Simulation summary

1. PbSrAsBr in R3m, fixed PbSrPBr cell: rev-vdW-DF2 hole mass (harmonic mean over directions) 0.586 m_e, median energy of the optical transitions 3.822 eV
2. TlNiAlF6 in P312, under biaxial strain of +3.6% in the (0001) plane, other dimensions fixed: PBEsol+U hole mass (harmonic mean over directions) 1.317 m_e, largest spin moment on one atom 1.795 μB, energy relative to the unstrained cell 17.09 meV/atom, mean in-plane stress, positive in tension 4.665 GPa